DFT results

1. Tc₄FeAl₅ (No. 47), temperature: 600: PET-OMat, anharmonic (SCPH), on a structure that the potential relaxed and DFT didn't anharmonicity measure σ^A at 600 K without zero-point motion (SCPH, machine-learned potential) 0.63